Computed values

When In3PAs2 [P3m1, trigonal] is calculated with DFT (PBE), the V/N is 28.6 Å3/atom.